## U2MgCa3N6 (space group C2/m, monoclinic)
HSE06 hybrid DFT results
computed band gap: 2.2 eV

## PbMgRa (space group P4/nmm, tetragonal)
HSE06 hybrid DFT results
computed band gap: 0.0 eV

## YSeF (space group P-6m2, hexagonal)
r2SCAN meta-GGA results
computed band gap: 1.9 eV

## Rb3NaIrO6 (space group R-3c)
HSE06 hybrid DFT results
computed band gap: 1.3 eV

## ScTi2InN (space group P4/mmm)
r2SCAN meta-GGA results
computed band gap: 0.0 eV

## PdGeTe4 (space group P2/m)
HSE06 hybrid DFT results
computed band gap: 0.0 eV

## Na5GeP3 (space group P21/c, monoclinic)
r2SCAN meta-GGA results
computed band gap: 1.4 eV

## BiCoSe (space group Pmn21)
HSE06 hybrid DFT results
computed band gap: 0.0 eV

## Sc8SiAs3Te4 (space group R-3m)
r2SCAN meta-GGA results
computed band gap: 0.0 eV

## CaYZnAl (space group P4mm)
r2SCAN meta-GGA results
computed band gap: 0.0 eV

## Na2MgZnF6 (space group P21/c)
HSE06 hybrid DFT results
computed band gap: 8.0 eV

## Cr3GaSe6 (space group P3m1, trigonal)
HSE06 hybrid DFT results
computed band gap: 0.0 eV